Simulation summary

| formula | space group | system | method | remark | work function [eV] |
|---|---|---|---|---|---|
| SrRuIrSi2 | No. 119 | (100) surface, thickness t = 8.3 Å | DFT-r2SCAN | - | 4.01 |
| Pd3Ag | P63/mmc | (0001) surface, 4.6 Å film | SOGGA | - | 5.14 |
| MgTaIr2 | No. 123 | (110) surface, thickness t = 6.3 Å | DFT-PBEsol | - | 4.70 |
| K2AlF6 | No. 164 | (11-20) surface, thickness t = 11.2 Å | DFT-r2SCAN | - | 8.63 |
| Sc3GaO | No. 194 | (10-10) surface, thickness t = 15.8 Å | HSEsol | - | 4.00 |
| Ti4AuAsN2 | No. 187 | (11-20) surface, thickness t = 4.6 Å | DFT-HSE06 | - | 3.75 |
| NbSiSb | P4/nmm | (101) surface, 6.6 Å film | r2SCAN+SOC | - | 4.76 |
| SrY4Rh5 | No. 123 | (110) surface, thickness t = 9.6 Å | DFT-PBEsol | - | 3.44 |
| Zr3C | - | (11-20) film, ~8 Å thick | DFT-PBEsol | - | 3.22 |
| Sc3Rh2Al | No. 123 | (110) surface, thickness t = 4.6 Å | DFT-r2SCAN | - | 3.66 |
| Hf2TaSSe5 | Cm | sheet, 2 layers | DFT-r2SCAN | doubtful | 5.02 |
| La5Pt2 | C2/c | (001) surface, 10.8 Å film | SG4 | - | 2.88 |